Calculated properties

triclinic Hf2ON2 (P1, no. 1) by r2SCAN meta-GGA => electron density-of-states effective mass 0.69 mₑ, effective density of states at the conduction band edge at room temperature 1.4e+19 cm⁻³, energy offset of the second conduction band from the first 0.57 eV, mh* 2.7 mₑ, effective hole mass for density of states calculations 5.5 mₑ, Nv at room temperature 3.2e+20 cm⁻³
Cs2YNpSe4 (P2/m) by r²SCAN+rVV10 shifted to the HSE06 gap => refractive index at 589 nm approximately along c* 2.37, real part of the refractive index at 589 nm with the electric field 7° off the a axis 2.65, refractive index nb at 589 nm 2.74
trigonal Mo2ZnBaO8 (P-3m1, no. 164) by r2SCAN meta-GGA => band gap pressure coefficient -6.9 meV/GPa, calculated bandgap volume deformation potential αV 0.43 eV, calculated hydrostatic deformation potential of the lowest direct gap (dE/d ln V) 0.58 eV, bulk modulus 62.8 GPa
rhombohedral Co14Cr3Pr2 (R-3m, no. 166) by r2SCAN meta-GGA => n(Pr 5d) per atom summed over filled states 2.6, occupied Pr 5d band centre relative to EF -2.51 eV, n(Cr 3d) per atom summed over filled states 5.2, occupied Cr 3d band centre relative to EF -2.16 eV, n(Co 3d) per atom summed over filled states 7.7, occupied Co 3d band centre relative to EF -2.65 eV